First-principles data

According to PBE+D3(BJ), CaGe (Cmcm) (same cell size and shape as CaSi) has a DOS within ~0.2 eV of E_F of 0.433 states/eV per atom and an average Fermi velocity of 4.190 10⁵ m/s.
At the r2SCAN level, WSiC2 (R3m) shows a DOS within ~0.2 eV of E_F of 0.371 states/eV per atom, an average Fermi velocity of 3.502 10⁵ m/s, a Drude plasma energy ħω_p averaged over directions of 3.529 eV, a Drude ħω_p (ab-plane component) of 3.884 eV, an ω_p ∥ c of 2.683 eV and a direction-averaged ρλ of 16.13 10⁻¹⁶ Ω m².
At the optB88-vdW level, PbBe2P2 (P-3m1) shows an enthalpy of formation of -0.20 eV/atom.
According to LDA, fluorite-type LaH2 (Fm-3m) (+3% biaxial strain in the (001) plane, other dimensions held) has a lowest zone-centre optic mode frequency (negative when imaginary) of 790.2 cm-1.
According to PBEsol, Ag2In (R-3m) has an out-of-plane (c-axis) ρλ product of 9.992 10⁻¹⁶ Ω m².
According to vdW-DF-cx, VN (P-62m) has a DOS within ~0.2 eV of E_F of 0.281 states/eV per atom.
At the r2SCAN level, reidite-type HfSiO4 shows a theoretical min. direct gap of 5.625 eV.
According to PBE+rVV10L, α-MoB2 (P6/mmm) (same cell size and shape as NbB2) has a DOS within ~0.2 eV of E_F of 0.534 states/eV per atom, an average Fermi velocity of 6.082 10⁵ m/s, a Drude plasma energy ħω_p averaged over directions of 7.838 eV, a Drude ħω_p (ab-plane component) of 7.436 eV, an ω_p ∥ c of 8.585 eV and a direction-averaged ρλ of 5.362 10⁻¹⁶ Ω m².